Simulation summary

danburite (CaSi2B2O8) / DFT (r2SCAN) / strongest infrared line between 770 and 1250 cm⁻¹: 933 cm⁻¹ / share of the strongest infrared line between 770 and 1250 cm⁻¹ in the strength of all: 20 % / strength of the strongest infrared line between 770 and 1250 cm⁻¹: 2298 km/mol per formula unit / strength per volume of all the infrared lines between 770 and 1250 cm⁻¹: 64.69 km/mol per Å³
spodumene (LiAlSi2O6) / DFT (r2SCAN) (remark: with a line 88% as strong at 870 cm⁻¹) / strongest infrared line between 770 and 1250 cm⁻¹: 1023 cm⁻¹
rhombohedral B2TeO6 [R-3, #148] / r2SCAN+rVV10 / strongest infrared line between 770 and 1250 cm⁻¹: 1242 cm⁻¹ / share of the strongest infrared line between 770 and 1250 cm⁻¹ in the strength of all: 75 % / strength of the strongest infrared line between 770 and 1250 cm⁻¹: 6141 km/mol per formula unit / strength per volume of all the infrared lines between 770 and 1250 cm⁻¹: 62.94 km/mol per Å³
anhydrite (CaSO4) [Cmcm] / DFT (r2SCAN) / strongest infrared line between 770 and 1250 cm⁻¹: 1089 cm⁻¹ / strength of the strongest infrared line between 770 and 1250 cm⁻¹: 934 km/mol per formula unit / strength per volume of all the infrared lines between 770 and 1250 cm⁻¹: 33.05 km/mol per Å³